Simulation summary

magnesium boride Mg$_{2}$B (P$\bar{3}$m1), (10$\bar{1}$0) surface plane, terminated by 2 Mg over MgB by r²SCAN → vacuum work function 3.35 eV
zinc nickel oxide ZnNi$_{4}$O$_{5}$ (Immm), (010) surface plane, terminated by ZnNi$_{4}$O$_{5}$ over ZnNi$_{4}$O$_{5}$, from the bulk band edges by HSE → E$_{vac}$ − E$_{VBM}$ 5.62 eV
barium indium phosphide Ba$_{3}$In$_{2}$P$_{4}$ (C2/c) by r2SCAN+rVV10 with HSE06 band edges → p-type pinning energy E$_{pin}$(p) − E$_{VBM}$ 0.01 eV, E$_{C}$ − E$_{F}$ at the n-type dopability limit 0.12 eV
wurtzite gallium nitride (P6$_{3}$mc), $\mathrm{Zn_{Ga}}$–$\mathrm{F_{i}}$ complex by r²SCAN (remark: Zn_Ga–F_i can rearrange into a lower defect; F_i can rearrange into a lower defect) → pairing energy for $\mathrm{Zn_{Ga}}$ (q = -1) + $\mathrm{F_{i}}$ (q = +1) → ($\mathrm{Zn_{Ga}}$-$\mathrm{F_{i}}$) (q = 0) (positive means attraction) 0.98 eV, pairing energy for $\mathrm{Zn_{Ga}}$ (q = -1) + $\mathrm{F_{i}}$ (q = 0) → ($\mathrm{Zn_{Ga}}$-$\mathrm{F_{i}}$) (q = -1) (positive means attraction) 0.42 eV, pairing energy for $\mathrm{Zn_{Ga}}$ (q = -1) + $\mathrm{F_{i}}$ (q = -1) → ($\mathrm{Zn_{Ga}}$-$\mathrm{F_{i}}$) (q = -2) (positive means attraction) -0.37 eV
intermetallic Sc$_{3}$HfAl$_{8}$ (R3m), (0001) surface plane, terminated by 3 Al over Sc, Al and Hf by r²SCAN → vacuum work function 4.47 eV
lithium tantalum niobium oxide Li$_{8}$TaNb$_{7}$O$_{24}$ (R3), (11$\bar{2}$0) surface plane, terminated by a half-occupied layer of O over a half-occupied layer of O and 2 O by r²SCAN → mean surface excess energy per unit area 1.23 J/m^2, E − E$_{VBM}$ of occupied surface states 0.30 eV, mean tensile surface stress averaged over in-plane directions 1.8 N/m
Ag2W2O7 (P-1), Nb on W's site, site 2i at 0.23 0.79 0.05 by DD-RSH-CAM (remark: further charges may be stable) → transition level ε(+/-) measured from the VBM 0.97 eV, transition level ε(+/-) measured down from the CBM 3.01 eV
strontium tin vanadium oxide Sr$_{2}$SnVO$_{6}$ (P2$_{1}$/c), (001) surface plane, terminated by Sr$_{2}$O$_{2}$ over 2 O, from the bulk band edges by HSE → E$_{vac}$ − E$_{VBM}$ 3.71 eV